First-principles data

Q: What does SevenNet-l3i5 (machine-learned potential) give for TiMoN2 (P63/mmc) (at 16 GPa)?
A: The lowest q = 0 optical phonon frequency ν_opt (minus sign if imaginary) is 73.45 cm⁻¹.

Task: estimate the DFT-PBEsol result for Ge3CO8 (C2).
Answer: lowest q = 0 optical phonon frequency ν_opt (minus sign if imaginary) 97.78 cm⁻¹

Task: estimate the PET-OMAD-S (machine-learned potential) result for Hf6NbC4N3 (R3m).
Answer: lowest q = 0 optical phonon frequency ν_opt (minus sign if imaginary) 62.71 cm⁻¹

Task: estimate the PET-OMat-S (machine-learned potential) result for WGeSi2O8 (P3m1).
Answer: lowest q = 0 optical phonon frequency ν_opt (minus sign if imaginary) -145.9 cm⁻¹

Q: What does MACE-MPA-0 (machine-learned potential) give for Al12P6BiSb4As (Cm)?
A: The lowest q = 0 optical phonon frequency ν_opt (minus sign if imaginary) is 64.34 cm⁻¹.

Task: estimate the MACE-MPA-0 (machine-learned potential) result for Ti2W2RuCu3 (I4mm).
Answer: lowest q = 0 optical phonon frequency ν_opt (minus sign if imaginary) 42.76 cm⁻¹

Task: estimate the optB88-vdW result for WSTe (R3m).
Answer: lowest q = 0 optical phonon frequency ν_opt (minus sign if imaginary) 147.8 cm⁻¹

Q: What does DFT-PBE give for CaCl2-type PtO2 (+2.4% equibiaxial strain in (001))?
A: The lowest q = 0 optical phonon frequency ν_opt (minus sign if imaginary) is 163.7 cm⁻¹.